petedunnite (CaZnSi2O6) (C2/c, monoclinic), T = 600 K by r2SCAN meta-GGA => cubic anharmonic force as a percentage of the harmonic force at classical thermal displacements 20, percentage contribution of four-phonon processes to the scattering of heat-carrying phonons 18, coherences' conductivity κC as a percentage of total lattice thermal conductivity 28